crystal, space group, system, theory, ionization potential [eV]
β-strontium cyanamide(10-10) surface, -, film 3.4 angstroms in thickness, hybrid DFT (HSE06), 4.53
In5N3As2, R-3m, "(11-20) surface, 5.2 Å film", DFT (r2SCAN), 4.07
In5N2PAs2(11-20) surface, R3m, film 3.9 angstroms in thickness, DFT (r2SCAN), 5.44
Sn2HfGeO8(100) surface, Cmmm, film 9.9 angstroms in thickness, LAK, 7.29